Simulation summary

alpha-cristobalite SiO2 (101) surface carrying 4.9 × 10¹⁴ single silanols/cm², band of the O-H stretch of hydrogen-bonded OH bonded to Ru and Si (one mode per cell) at the reacting site after the step O-Ru(C5H5)(CO)2* + H2O → O-Ru(OH)(CO)2* + CpH (earlier: RuCpEt(CO)2 binds at O-H and loses Et as C2H6), supercell cross-section 1.6 nm² by PBEsol (remark: the product may have lower forms) → mean bond length ⟨r⟩ of the stretching bonds 0.994 Å